wurtzite AlN [P63mc], (10-10) surface, 13.5 Å film by DFT (PBEsol) -> E_vac − E_CBM 3.01 eV [experiment: AlN (wurtzite, P63mc): electron affinity 1.9 eV (298 K)]